First-principles data

Q: What does r²SCAN give for tetragonal KRu2S2 (I4/mmm)?
A: The G is 38 GPa and the Young's modulus (Y) is 97 GPa.

Task: estimate the r2SCAN+rVV10 result for tetragonal CaLaTe2 (P4/mmm).
Answer: G 28 GPa and Young's modulus (Y) 71 GPa

Task: estimate the r2SCAN+U result for orthorhombic CrFeMg14O16 (Pmmm).
Answer: G 118 GPa and Young's modulus (Y) 286 GPa

Task: estimate the LDA result for cubic N4YZr3 (Pm-3m).
Answer: G 169 GPa and Young's modulus (Y) 416 GPa